{"formula": "zinc-blende BP", "case": "erbium substituting for boron", "xc": "r2SCAN", "erbium Bader net charge at a total defect charge of +1 [e]": 1.56, "erbium Bader net charge at a total defect charge of 0 [e]": 1.56}